DFT results

| Formula | Symmetry | Theory | Heat of formation [eV atom⁻¹] |
|---|---|---|---|
| C13H15Cl2NO3Ru | P-1 | r2SCAN+rVV10 | -0.32 |
| Nb<sub>2</sub>O<sub>8</sub>Rb<sub>3</sub>Sc | P-3m1, no. 164 | DFT-r2SCAN | -2.81 |
| Ge<sub>2</sub>LaRh<sub>3</sub> | P6/mmm, no. 191 | DFT-r2SCAN | -0.89 |
| Ga<sub>4</sub>PdRh<sub>3</sub> | Pmmm, no. 47 | DFT-r2SCAN | -0.66 |
| Al<sub>2</sub>Au<sub>2</sub>CaMg<sub>2</sub> | R-3m, no. 166 | DFT-r2SCAN | -0.55 |
| AgBr<sub>5</sub>InTl | C2/c, no. 15 | r2SCAN+rVV10 | -0.81 |
| TaNi2Ir | Cmcm | DFT-r2SCAN | -0.50 |
| BMoTa | Cmcm, no. 63 | DFT-r2SCAN | -0.60 |
| Ag<sub>4</sub>Au<sub>2</sub>Sn<sub>3</sub> | C2/m, no. 12 | DFT-r2SCAN | -0.02 |
| Br<sub>8</sub>RbTl<sub>3</sub> | C2/m, no. 12 | r2SCAN+rVV10 | -0.86 |
| NaTlHgCl4 | P21/m | r2SCAN+rVV10 | -1.26 |
| BiIRaSr | R3m, no. 160 | r2SCAN+rVV10 | -1.46 |
| AgLaSe<sub>2</sub> | P-42<sub>1</sub>m, no. 113 | r2SCAN+rVV10 | -1.48 |
| CaPdPtSi<sub>2</sub> | I-4m2, no. 119 | DFT-r2SCAN | -0.91 |
| CoPt<sub>2</sub> | I4<sub>1</sub>/amd, no. 141 | DFT-r2SCAN | -0.13 |
| BaPd3As | P4/nmm | DFT-r2SCAN | -0.74 |
| Al<sub>8</sub>Ga<sub>2</sub>Pd<sub>3</sub> | Cmmm, no. 65 | DFT-r2SCAN | -0.40 |
| CaGaRh<sub>3</sub>Zn | P-6m2, no. 187 | DFT-r2SCAN | -0.55 |
| Ag<sub>2</sub>Y<sub>3</sub>Zn<sub>4</sub> | C2/m, no. 12 | DFT-r2SCAN | -0.37 |
| Cu<sub>2</sub>SSeTeZr | C2/m, no. 12 | DFT-r2SCAN | -0.81 |
| LiS<sub>4</sub>Sc<sub>3</sub> | Cmmm, no. 65 | DFT-r2SCAN | -2.09 |
| La2Ir2Si2C | C2/m | DFT-r2SCAN | -0.87 |
| CaMnOS | Pnma, no. 62 | DFT-r2SCAN | -2.21 |
| BaBiAuSe3 | P21/m | r2SCAN+rVV10 | -0.95 |